DFT results

## amorphous InGaZnO$_{4}$ with a low mass density of 5.53 g cm⁻³, Zn atom (bonded to 4 O at 1.93 to 2.14 Å), defect-free, quenched sample 5
r2SCAN with semicore states results
remark: such values missed their lab check; a learned potential made the glass
⁶⁷Zn quadrupole coupling C_Q (eQV_zz/h): 17.6 MHz